First-principles data

The band of the antisymmetric Hf-O stretch of O bonded to two Hf (one mode per cell) at the reacting site before the step (O)2HfCl2* + H2O → (O)2HfCl(OH)* + HCl (earlier: HfCl4 binds at O-H and loses Cl as HCl, then the grafted group loses Cl as HCl to another O-H) on (-111) facet of monoclinic HfO2 hydroxylated to 2.3 terminal and 2.3 bridging OH sites per nm² (in-plane cell area of 1.3 nm²) was studied in GGA-PBEsol (remark: such values missed their lab check in r2SCAN+rVV10), where its harmonic vibrational wavenumber ν̃ equals 756 cm-1.

Within r2SCAN on r2SCAN+rVV10 geometries, a C atom (bonded to H and 2 C, and to Ir of the surface) of intact adsorbed (1,5-cyclooctadiene)(ethylcyclopentadienyl)iridium on clean (111) surface of iridium (at a coverage of 0.63/nm²) (remark: partly dissociated, with a bond stretched by over 18%) is found to have a ground-state partial charge on C from Bader analysis of -0.08 e, a q_Bader(C) with the core hole (hole charge included) of -1.03 e and a screening electrons gained by the adsorbate with the core hole (Bader count, which overstates charge transfer) of 0.86.

Interstitial Pt (Pt_i) in α-Al2O3 (spin-polarized, total moment 0 μB at charge state +4 and 1 μB at charge state +3) was studied in DD-r2SCAN (remark: the same atoms are lower as another defect; an unsure charge correction; such barriers missed their lab check, and real ones can be far lower), where its classical hole-capture energy barrier from the crossing of the configuration-coordinate curves, initial charge +3 equals 0.25 eV and its Marcus barrier for valence-band hole capture by the +3 charge state equals 0.19 eV.

the surface reaction RuF2* + H* ⟶ RuF* + HF* on the Al/Ru-terminated RuAl(110) slab was studied in rev-vdW-DF2 (remark: the saddle is only one stage's, and another may be higher; DFT didn't follow the whole path), where its stretched Ru-F bond length in the TS geometry (bond breaking) equals 2.15 Å, its F-H separation at the saddle point for the nascent bond equals 1.23 Å, its magnitude of the imaginary vibrational wavenumber at the saddle point, slab kept rigid equals 994 cm-1, its net QTAIM charge on the adsorbate in the transition state equals -1.29 e and its ZPE(TS) − ZPE(reactant state) equals -0.05 eV.

The S–P complex (S_O–P_Si) in alpha-quartz SiO2 (charge 0, spin 1/2, about C1 symmetry, nucleus: P with 3 O at 1.59 to 1.63 Å and 1 S at 2.23 Å, part of the defect and with the most spin) was studied in HSE06 (remark: this charge is never the stable one), where its site spin magnetisation (Voronoi-cell integration) equals 0.400 electrons, its s-orbital spin population in the atom's PAW sphere equals 0.122 electrons, its p-orbital spin population in the atom's PAW sphere equals 0.130 electrons and its d-orbital spin population in the atom's PAW sphere equals 0.032 electrons.

the wet chemical oxidation of the Ge-Si bond in SiGe (cluster model GeF3-SiH3) by HO2⁻ in water (with 3 more explicit water molecules and 1 mol dm⁻³ etchant, oxidation in more than one step, not the most favourable route found) was studied in PBE0-D3(BJ)/SMD//B3LYP-D4 (remark: this method missed its lab check; rough, as a constrained structure stands in for a saddle; ωB97M-V's barriers for Ge and SiGe are far above those from measured etch rates), where its effective activation Gibbs energy at 25 °C (maximum rise above the lowest preceding minimum, reactants included) equals 142.4 kJ mol⁻¹.

The V_C–Br complex in WC (P-6m2) (Br adjacent to 6 W and 8 C, including the cost of creating the vacancy, HBr as Br source with H2 as by-product, elemental reservoir for the removed C) was studied in PBEsol on rescaled r2SCAN geometries (remark: not checked against measurements), where its dissolution energy neglecting zero-point vibrations equals 5.96 eV and its solution energy with zero-point vibrational energy (ZPVE) evaluated at the r2SCAN level equals 5.99 eV.

Within r2SCAN+rVV10, Nb_2/GaAs(110) (clean surface) (most stable configuration found, no reaction with the surface) (remark: this method missed its lab check; an atom lies within the surface; rests on an intact structure that is metastable against reacting with the surface) is found to have an energy per atom to break the cluster up completely into isolated adatoms on the surface of 0.50 eV, a dissociation energy for loss of one atom as an isolated adatom of 1.00 eV, a formation energy per atom relative to the bulk metal of 1.99 eV and an E_b/n relative to isolated gas-phase atoms (positive = bound) of 4.77 eV.

Within rev-vdW-DF2//r2SCAN+rVV10, the removal of one surface atom as ZrO2(g) on O-covered ZrN(100) at a coverage of 9.5 O atoms/nm², starting from the clean surface (surface area of 0.84 nm² per cell) (remark: not checked against measurements; a rebuilt layer, which a real surface needn't reach; an upper bound; the slab may be too thin) is found to have an E_removal (easiest site found, any ligands from the surface) of 9.31 eV.

the second transition state in the aqueous cleavage of the Si-C bond of SiF3-C(SiH3)3 (a cluster model of SiC or SiCO) by HF2⁻ (3 further explicit waters, etchant at 1 mol/L, associative path; at this point: Si-F forms and H transfer) was studied in ωB97M-V/SMD//B3LYP-D4, where its Wiberg bond order between the central Si and the leaving C equals 0.66, its charge of the central Si in Knizia's intrinsic atomic orbital scheme equals 1.91 e, its IAO atomic charge on the departing C atom equals -1.44 e and its Wiberg index of the developing Si···F bond equals 0.19.

An In atom (bonded to 6 O; 3.21 Å from the defect) at interstitial H (charge -1; as a hydroxyl; nearest metals Ga at 2.4 Å, Ga at 2.5 Å, Ga at 2.8 Å, In at 2.9 Å and In at 3.2 Å) in amorphous indium gallium oxide with an atomic In:Ga ratio of 1:2 was studied in r²SCAN (remark: such values missed their lab check, which had only other elements; a learned potential made the glass; metals trap two of the electrons, and in HSE06 such forms are almost never as stable as charge +1; includes a lasting rearrangement of the glass), where its ¹¹⁵In NQCC (C_Q) equals 243 MHz and its quadrupole asymmetry parameter η equals 0.54.

an N vacancy near the interface of Si3N4 on GaN(1-100) (2.5 Å into the amorphous Si3N4 from interface 2, at a site bonded to 3 Si) was studied in HISS (remark: one site in one model; the same calculation in HSE06 missed its lab check), where its (+1/0) charge transition level above the VBM of GaN equals 3.50 eV.

Within HSE06+rVV10 on r2SCAN+rVV10 geometries, one Sc atom on free-standing monolayer 1H-MoTe2 with O in place of one Te of the upper face (remark: not checked against measurements; the highest hop lies on one face, not in the crossing; at its deepest site the atom has taken the place of one Mo, which it pushed off) is found to have an E_b for penetration through the sheet, from the most stable site of 3.84 eV.

Within optB88-vdW//rev-vdW-DF2, chd(ads) → cyclo[CH2CHCHCHCHCH](ads) + H(ads) on CO-precovered Ru(0001) (7.9 CO per nm²) (1.02 nm² cell, chd: 1,3-cyclohexadiene) (remark: the same calculation in rev-vdW-DF2 missed its lab check on clean surfaces' barriers; any barrier to entering the layer is left out) is found to have a saddle-point energy with respect to the gaseous reactant of -1.32 eV.

An F atom (bonded to W; one of 6 alike) of intact adsorbed WF6 on NH2/NH-terminated β-Si3N4(10-10) with 4.5 NH2 nm⁻² and 4.5 NH nm⁻² (at a coverage of 0.76/nm²) was studied in HSE06 ΔSCF on r2SCAN+rVV10 geometries (remark: its lab check passed, but had no case like this; a bond of the surface opens; less sure, as electrons probably drifted into a level that the hole pulls down), where its F 1s binding energy (referenced to the vacuum level of the adsorbate-free surface, calibrated to one measured line) equals 688.89 eV.

the gas-phase abstraction Ru(PhEt)(chd) + F → Ru(cyclo[CH2CHCHCHCHCH])(PhEt) + HF (PhEt: ethylbenzene, chd: 1,3-cyclohexadiene) was studied in PW6B95-D3(BJ)//ωB97X-D3(BJ) (remark: the same calculation in ωB97M-V missed its lab check on activation energies), where its enthalpy of the doublet transition state relative to the separated reactants at 298 K equals -175.1 kJ mol⁻¹.

the aqueous cleavage of the Si-N bond of Si(NH2)F2-NHSiH3 (a cluster model of silicon nitride) by HO2⁻ (keeping its O-O bond) (3 further explicit waters, etchant at 1 mol/L, associative path) was studied in r2SCAN-D4/SMD//B3LYP-D4 (remark: this method missed its lab check), where its Gibbs energy change ΔG for forming the prereaction complex from the separated reactants at 25 °C equals 9.5 kJ mol⁻¹, its relative Gibbs energy of TS1 (Si-O formation, 25 °C, separated reactants taken as zero) equals 27.1 kJ mol⁻¹, its G(first intermediate, adduct) − G(separated reactants) at 25 °C equals -26.9 kJ mol⁻¹, its relative Gibbs energy of TS2 (hydrogen transfer, 25 °C, separated reactants as zero) equals -16.0 kJ mol⁻¹, its ΔG of the second intermediate vs. separated reactants (adduct, 25 °C) equals -20.8 kJ mol⁻¹ and its Gibbs free energy at 25 °C of the 3rd activated complex (Si-O bond making plus 2 hydrogen transfers) minus that of the isolated reactants equals -2.3 kJ mol⁻¹.

A substitutional Hg impurity at the Ti site (Hg_Ti) in antiferrodistortive TiSrO3 (M_tot = 1 μ_B at q = +1, M_tot = 0 μ_B at q = 0, metastable state at q = +1) was studied in DD-r2SCAN (remark: one charge is never the lowest (negative U); depends on the cell's size; may include a distortion of the host itself; such barriers missed their lab check, and real ones can be far lower), where its classical electron-capture energy barrier from the crossing of the configuration-coordinate curves, initial charge +1 equals 0.48 eV, its Marcus-theory energy barrier to electron capture, initial charge +1 equals 0.49 eV and its Marcus barrier for valence-band hole capture by the 0 charge state equals 0.02 eV.

A substitutional Mg impurity at the Ti site (Mg_Ti) in TaTiN2 (I41/amd) (ordered alloy) was studied in PBEsol on r2SCAN geometries (remark: not checked against measurements), where its solution energy of Mg relative to bulk Mg and bulk Ti equals 1.11 eV.

Within r²SCAN, InAs (F-43m) (in biaxial tension in (100), equal strains in the plane, free along its normal) is found to have an E_strain at 0.8% biaxial strain of 0.9 meV per atom, an E_strain at 2% biaxial strain of 5.3 meV per atom, an E_strain at 4% biaxial strain of 20.4 meV per atom, an E_strain at 6% biaxial strain of 43.8 meV per atom, an E_strain at 8% biaxial strain of 74.2 meV per atom and an E_strain at 10% biaxial strain of 110.8 meV per atom.

A substitutional Te impurity at the O site (Te_O) in β-Ga2O3 (charge +1, spin 1/2, on the O site with 3 Ga at a mean 1.91 Å, about Cs symmetry, nucleus: O with 3 Ga at 1.87 to 1.97 Å, 2.74 Å from the atom with the most spin, mean of 2 alike) was studied in DD-PBE0 on HSE06 geometries (remark: this charge is never the stable one), where its isotropic hyperfine interaction with the oxygen-17 nucleus equals -52.3 MHz, its electron–nuclear dipolar coupling constant T for ¹⁷O (A∥ = A_iso + 2T) equals -15.5 MHz, its electric quadrupole interaction constant eQV_zz/h of O-17 equals 4.93 MHz and its site spin magnetisation (Voronoi-cell integration) equals 0.099 electrons.

one Re atom on free-standing monolayer 1T-ZrS2 with one S vacancy in the upper face (where it lands from above) was studied in r2SCAN+rVV10 (remark: this method missed its lab check), where its h above the central plane of the sheet equals 1.60 Å.

Within r²SCAN, In-site Al near the a-HfO2/a-In3GaZn2O8 interface (0.6 Å into the amorphous In3GaZn2O8 from interface 2, at a site bonded to 6 O, Fermi level at the VBM of amorphous In3GaZn2O8, against fcc Al and tetragonal In) (remark: one site in one model; not checked against measurements) is found to have a formation energy of the 0 charge state of -2.96 eV.

the first transition state in the aqueous cleavage of the Ga-O bond of Ga(OH)2(H2O)-OGa(OH)2(H2O) (a cluster model of Ga2O3) by oxalic acid (3 further explicit waters, etchant at 1 mol/L, a path on which the metal first binds the new group; at this point: Ga-O forms) was studied in B3LYP-D4/C-PCM, where its r(Ga–O, forming) equals 2.353 Å.

An added O atom (bonded to 2 Si at 1.60 to 1.62 Å with an angle of 125°; 0.7 Å into the amorphous SiO2 from the interface) at a Si dangling bond (backed by two N and one O) with added O (charge -1; 0.1 Å into the amorphous Si3N4 from the interface) in a stack of SiO2-covered Si3N4 was studied in r2SCAN ΔSCF on HSE06 geometries (remark: atoms' shifts narrowly missed their lab check; one small model of the interface; a lower structure may be missing), where its O 1s XPS peak shift toward higher binding energy from the average position inside the amorphous SiO2 before the defect is introduced equals -0.84 eV.

antipolar Pbca-HfO2 with 6.25% of the host cations replaced by yttrium and 1.56% of the oxygen sites left vacant to compensate (lattice-matched to the polar phase's (111) plane under +1% biaxial strain, own minimum-energy orientation, cation disorder from a single Hf30Y2O63 SQS) was studied in r2SCAN+rVV10, where its average Bader charge of Y equals 2.26 e, its average Bader charge of Hf equals 2.73 e and its average Bader charge of O equals -1.37 e.

an anatase cell of 16 TiO2 units with 4 of its Ti sites occupied by Sb and 1 left vacant (lowest-energy configuration found, relaxed to zero stress, space group P1, parent anatase axes with a ≤ b, single domain at 0 K and constant strain) was studied in GGA-PBEsol (remark: the same calculation in r2SCAN+rVV10 missed its lab check), where its average static dielectric constant equals 30.9, its static k-value in the a direction equals 32.1, its static dielectric constant along b equals 42.1 and its static dielectric tensor component ε_cc equals 18.7.

Within r²SCAN, Re (P63/mmc) (under [0001] uniaxial tensile stress) (remark: in r2SCAN the structure is unstable, or nearly so, even before it's strained) is found to have a stored elastic energy at 15% elongation of 447.3 meV per atom, a stored elastic energy at 17.5% elongation of 567.3 meV per atom, a stored elastic energy at 20% elongation of 691.3 meV per atom, a stored elastic energy at 22.5% elongation of 814.8 meV per atom and a stored elastic energy at 25% elongation of 934.8 meV per atom.

Within r2SCAN+rVV10, the reaction Si-C + HBr → Si-Br + H-C of one molecule with one Si-C bond in amorphous organosilicate dielectric (SiCOH) with a CH2 bridge fraction of 0.25 (model composition Si32C16O48H32) (saddle-point configuration for a single 1.87 Å bond chosen for a low saddle-point energy, nearest neighbours 2 O and 2 C for the attacked Si, 2 H and 2 Si for the leaving C, angles to the bond at the latter 109°, 110° and 111°) (remark: the glass is a bond-switching model; the highest of 2 saddles) is found to have a Si–C distance (attacked atom to leaving atom) of 2.68 Å, a r(Si_attacked–Br_molecule) of 3.20 Å, a distance between the Br of the molecule and the transferred H of 2.90 Å and a C(leaving)–H(transferred) distance of 1.12 Å.

Within HSE06 ΔSCF on r2SCAN geometries, the W–C complex (W_Hf–C_O) in ZrHfO4 (Pc) (polar orthorhombic phase, Hf and Zr in alternate (001) planes, charge 0, on the O site with 2 Hf at 2.04 to 2.13 Å and 1 Zr at 2.17 Å, atom: Hf with 6 O at 2.04 to 2.24 Å and 1 C at 2.28 Å, 2.3 Å from the defect) (remark: such values missed their lab check, which had only other elements; the frozen core may make Hf's shifts 10 to 20% too large) is found to have a ΔE_B(Hf 4f) relative to the perfect crystal of -0.24 eV.

Within ωB97M-V/C-PCM//B3LYP-D4, the O–O-preserving pathway for Ti–N cleavage by H2O2(aq) in a TiF3-NH2 cluster representing the oxidized surface of titanium nitride (3 additional explicit water molecules, 1 M etchant, pathway in which the metal first binds the incoming group) (remark: this method missed its lab check; no saddle was found, so a constrained structure stands in for it; includes the metal's uptake of water; the metal may hold too few waters) is found to have a relative Gibbs energy of TS1 (Ti-O formation, 25 °C, separated reactants taken as zero) of -71.9 kJ mol⁻¹.

Within r2SCAN+rVV10, a shorted capacitor with N-ended TiN(111) electrodes on both sides of monoclinic (P21/c) Hf0.5Zr0.5O2 (001) (8 cation planes thick, ordered alloy, clamped to the polar phase's lattice, twofold axis a along the polar phase's long axis, rock-salt TiN strained to fit the film, abrupt single-domain model, at the narrower of its two interfaces) (remark: not checked against measurements; an electrode reconstructed; the film reconstructed here) is found to have an areal number density of film O to electrode Ti contacts of 3.8 per nm², a minimum d(O–Ti) across the interface (film O, electrode Ti) of 1.86 Å, an average O(film)–Ti(electrode) contact distance of 1.96 Å, an areal number density of film Hf to electrode N contacts of 3.8 per nm², a minimum d(Hf–N) across the interface (film Hf, electrode N) of 2.18 Å and an average Hf(film)–N(electrode) contact distance of 2.47 Å.